First-principles data

1. La3YO in Pm-3m, cubic: r2SCAN+rVV10 G 30.0 GPa, Young's modulus (Y) 76.1 GPa, Poisson's ratio 0.27, ρ_calc 6.29 g/cm³, bulk modulus 54.8 GPa, universal anisotropy index (5G_V/GR + KV/KR − 6) 0.36
2. Cs4Rb2Zn2O5 in Cm, monoclinic: DFT-r2SCAN hole mass 7° off [101] 3.5 m₀, effective hole mass parallel to b 14 m₀, hole mass 9° off [10−1] 49 m₀
3. C24H26N4O14Zn in P-1, triclinic: r2SCAN+rVV10 shifted to the HSE06 gap threshold energy for direct absorption of 1 per micrometer 3.00 eV, calculated onset–gap separation (E_onset − E_gap) 0.01 eV, threshold energy for direct absorption of 10 per micrometer 3.85 eV, direct contribution to the absorption coefficient at 589 nm 0.00 per μm, theoretical maximum power conversion efficiency of a 0.5 μm thick solar cell from direct absorption 2.9 %
4. Bi25TiO39 in P1, triclinic: r2SCAN+U mean Bader charge on bismuth atoms 1.85 e, mean Bader charge on titanium atoms 2.23 e, mean Bader charge on oxygen atoms -1.24 e
5. MnFe3Si8 in P4/mmm, tetragonal: DFT-r2SCAN first-neighbor distance r(Si–Si) 2.34 angstrom, NN Fe–Si separation 2.35 angstrom, NN Mn–Si separation 2.36 angstrom
6. ScCrRh6 in P4/mmm, tetragonal: DFT-r2SCAN Sc 3d PDOS per atom integrated over occupied states 1.8, occupied Sc 3d band center relative to the Fermi level -2.61 eV, Cr 3d PDOS per atom integrated over occupied states 4.9, occupied Cr 3d band center relative to the Fermi level -2.33 eV, Rh 4d PDOS per atom integrated over occupied states 8.2, occupied Rh 4d band center relative to the Fermi level -2.79 eV
7. C12H10Br3N2Sb in P-1: r2SCAN+rVV10 elastic stiffness constant C24 0.0 GPa, elastic stiffness constant C25 1.0 GPa, elastic stiffness constant C26 21.5 GPa, elastic stiffness constant C34 -0.1 GPa, elastic stiffness constant C35 0.6 GPa, elastic stiffness constant C36 -2.5 GPa
8. Mg4RhPd in P4/mmm, tetragonal: DFT-r2SCAN density of electronic states at εF 0.32 per eV per atom
9. MgPd3Ga2 in P-3m1, trigonal: DFT-r2SCAN G 35.6 GPa, Young's modulus (Y) 98.5 GPa, Poisson's ratio 0.38, ρ_calc 9.04 g/cm³, bulk modulus 139 GPa, universal anisotropy index (5G_V/GR + KV/KR − 6) 3.1
10. MgVP4O12 in C2/c, monoclinic: DFT-HSE06 calculated energy band gap 3.89 eV
11. Hf4ZrCu in P4/mmm, tetragonal: DFT-r2SCAN Hf 5d PDOS per atom integrated over occupied states 3.1, occupied Hf 5d band center relative to the Fermi level -1.72 eV, Zr 4d PDOS per atom integrated over occupied states 3.1, occupied Zr 4d band center relative to the Fermi level -1.38 eV, Cu 3d PDOS per atom integrated over occupied states 9.6, occupied Cu 3d band center relative to the Fermi level -3.60 eV
12. In2WO4 in P-3m1: r2SCAN+U In 5s PDOS per atom integrated over occupied states 1.7, centre of gravity of the occupied In 5s states with respect to the top of the valence band -2.17 eV, In 5p PDOS per atom integrated over occupied states 0.6, centre of gravity of the occupied In 5p states with respect to the top of the valence band -3.86 eV, W 5d PDOS per atom integrated over occupied states 3.2, centre of gravity of the occupied W 5d states with respect to the top of the valence band -5.38 eV
13. V3Mo2Fe in P4/mmm, tetragonal: DFT-r2SCAN calculated energy band gap 0.00 eV
14. NaAlAs2O7 in P2_1/c, monoclinic: DFT-r2SCAN convex hull distance ΔE_hull 0.0 meV atom⁻¹, cohesion energy 4.71 eV/atom, ρ_calc 4.03 g/cm³ [experiment: NaAlAs2O7 (monoclinic): density 4.02 g/cm³ (directly measured density)]
15. Pr3IrO7 in Cmcm, orthorhombic: DFT-r2SCAN total magnetization excluding 4f moments 0.00 μB per formula unit
16. Sc6In2N in Fm-3m, cubic: DFT-r2SCAN interband contribution to ε2 at 0.5 eV 45, interband contribution to ε2 at 0.75 eV 17, interband contribution to ε2 at 1 eV 13, interband contribution to ε2 at 1.25 eV 22, interband contribution to ε2 at 1.5 eV 27, interband contribution to ε2 at 2 eV 16